Computed values

| Formula | Space group | System | Functional | Remark | Result |
|---|---|---|---|---|---|
| BaBr4Ca2I2 | C2, #5 | - | DFT-r2SCAN | - | volume 39.6 A^3/atom |
| CoGe4La2Mn3 | C222, #21 | - | PET-OMat-S (machine-learned potential) | - | volume 18.2 A^3/atom |
| SrAl2As2 | P63/mmc | - | DFT-r2SCAN | - | volume 24.8 A^3/atom |
| Pb4SSnTe4 | R-3m, #166 | - | PET-OMat-S (machine-learned potential) | - | bulk modulus K 40 GPa |
| ordered LiZnP0.5Sb0.5 | R3m, #160 | - | DFT-r2SCAN | without LO-TO splitting | maximum zone-center phonon frequency (no LO-TO splitting) 382 cm-1 |
| ScGaWO6 | P-31c | - | DFT-PBEsol | - | volume 10.8 A^3/atom |
| SnGeSTe | R3m | - | MACE-MPA-0 (machine-learned potential) | - | Hill shear modulus 14.55 GPa; E_Hill 38.30 GPa; single-crystal elastic constant C11 66.63 GPa; single-crystal elastic constant C12 24.27 GPa; single-crystal elastic constant C13 25.73 GPa; single-crystal elastic constant C33 38.87 GPa |
| chalcopyrite CuAlS2 | I-42d | - | mBEEF | - | enthalpy of formation -0.94 eV/atom |
| nickel diselenide | P-3m1, #164 | - | HISS+SOC | - | computed electronic band gap 0.00 eV |
| CsF6GaSn | P1, #1 | ε_[001] = -3.6%, uniaxial | CAM-B3LYP | doubtful: this method may have relaxed the cell to another structure than the given one | computed electronic band gap 8.62 eV |
| NbCo5 | Cmmm | on the lattice of NbIr5 | MACE-MPA-0 (machine-learned potential) | - | lowest zone-center optical phonon frequency (negative if imaginary) 55.73 cm-1 |
| Li6YLuAs4 | C2/m | - | DFT-r2SCAN | - | volume 17.1 A^3/atom |
| CoRhTaZn | I-4m2, #119 | - | r²SCAN-L | - | computed electronic band gap 0.00 eV |
| ordered BaZn0.75Hg0.25As | P1, #1 | - | DFT-PBEsol | - | directionally averaged hole effective mass (harmonic mean) 0.645 mₑ; Hill shear modulus 18.96 GPa; E_Hill 49.60 GPa; Hill-averaged Poisson ratio 0.308; longitudinal sound velocity vl (polycrystalline) 3.335 km/s |
| AgAlSnTe4 | I-4, #82 | - | MACE-MPA-0+D3(BJ) (machine-learned potential) | - | single-crystal elastic constant C44 20.20 GPa; Hill-averaged Poisson ratio 0.313; longitudinal sound velocity vl (polycrystalline) 2.951 km/s; polycrystalline shear wave velocity 1.540 km/s; θD from the mean sound velocity 160.8 K |
| CoO2Se2Sr2Zn | P3m1, #156 | ε_[11-20] = -1.5%, uniaxial | DFT-HSE06 | not the ground state | lattice parameter a 4.028 Å; c lattice constant 11.84 Å; density ρ 4.937 g cm⁻³; average nearest-neighbor distance 2.166 Å; shortest Se–neighbor distance in the first coordination shell 2.482 Å; distance from selenium to the furthest atom in its first coordination sphere 2.516 Å |
| Cl2LiO4Sb3 | Amm2, #38 | - | r²SCAN+rVV10 | - | conduction-band effective mass 0.56 mₑ |
| CGaMn2 | C2/m, #12 | - | DFT-HSE06 | - | net spin moment 1.57 μ_B/atom |
| BaO3PbSn | Cc, #9 | - | DFT (LDA) | doubtful: it includes the strain energy of another functional's geometry | enthalpy of formation -1.94 eV/atom |
| zinc-blende indium monobismuthide | - | - | DFT-HSE06 | doubtful: it includes the strain energy of another functional's geometry | enthalpy of formation -0.07 eV/atom |
| Ag2AuLu3Pd6 | C2/m, #12 | - | r²SCAN+SOC | - | volume 17.2 A^3/atom |
| CsHgSe3Y | Cmcm, #63 | - | PET-OMAD-S (machine-learned potential) | - | mean phonon thermal conductivity κph at a temperature of 300 K 0.754 W/m·K; mean κ_lat of the monoisotopic crystal at T = 300 K 0.757 W/m·K |
| AsCaMn | P4/nmm, #129 | at the lattice parameters of BaMnAs | rVV10 | without LO-TO splitting | maximum zone-center phonon frequency (no LO-TO splitting) 235 cm-1 |
| ClNaO6Ra2 | Fm-3m, #225 | - | DD-r²SCANH | - | computed electronic band gap 3.87 eV |